First-principles data

WO3 in #123, neutral missing O atom (site 2 of 2), under +2% of biaxial strain in the (001) plane, 32-atom cell by PBEsol => mean outward shift of the defect site's first shell of neighbours 0.127 Å, largest shift of a host atom 0.235 Å
wolframite-type ScTaO4 in P2/c, (010) surface, 5.7 Å film by r2SCAN+D3(BJ) => surface energy 1.20 J/m²
ZnGeSb2 in #115, 2D form, 2 layers by rev-vdW-DF2 => work function 4.63 eV
HfWSn2Si4O16 in #115 by PBEsol => volume 10.8 Å³ per atom